pristine (10-10)-oriented slab of wurtzite-phase ZnO, F atom (bonded to 2 Zn of the surface) of the adsorbed product of the step WF5* → WF4* + F* (earlier: WF6 dissociates at its bond to F), surface concentration Γ = 0.75 nm⁻² by HSE06 ΔSCF on r2SCAN+rVV10 geometries (remark: not checked against measurements; the product may have lower forms) → F 1s core-level shift (CLS) from the line of F bound to W in gas-phase WF<sub>6</sub> -4.65 eV
monoclinic HfO<sub>2</sub> (-111) surface after fluorination (18.3 × 10¹⁴ F atoms/cm²), F atom (bonded to W; F-W 1.82 Å) of intact adsorbed WF6, surface concentration Γ = 0.76 nm⁻² by r2SCAN ΔSCF on r2SCAN+rVV10 geometries (remark: not checked against measurements; the surface is metastable, as it has a lower form; a bond of the surface opens; less sure, as electrons probably drifted into a level that the hole pulls down) → F 1s core-level shift (CLS) from the line of F bound to W in gas-phase WF<sub>6</sub> 0.44 eV, screening contribution to the F 1s binding energy shift with respect to F bound to W in gaseous WF<sub>6</sub> -0.98 eV
wurtzite gallium nitride in No. 186, F<sub>N</sub>-Al<sub>Ga</sub>, charge 0, atom: F with 1 Al at 1.75 Å and 1 Ga at 2.00 Å, part of the defect by r2SCAN ΔSCF (remark: such values missed their lab check, which had only other elements) → F 1s binding energy minus that of fluorine substituting for nitrogen in charge state +2 -1.32 eV, initial-state term of ΔE<sub>B</sub>(F 1s) (reference: F on the N site, defect charge +2) -1.88 eV, core-hole screening contribution to the F 1s binding-energy shift with respect to substitutional F_N with charge +2 0.56 eV
bare Cu(111), F atom (bonded to Si; one of 3 alike) of intact adsorbed SiF3, coverage 1.14 per nm² by RPBE ΔSCF on r2SCAN+rVV10 geometries (remark: not checked against measurements) → F 1s binding energy shift relative to F bonded to H in gas-phase HF (work function of the adsorbate-free surface added) -4.23 eV